Calculated properties

1. C$_{5}$H$_{6}$N$_{2}$OSe (space group P2$_{1}$/c, no. 14): r2SCAN+rVV10 hole mass (along b) 1.3 m_e, hole mass (at 12° from the normal to the ab plane) 2.3 m_e, hole mass (at 12° from a) 4.7 m_e
2. Sc4PtAg2In (space group R-3m): r2SCAN energy of formation -0.64 eV/atom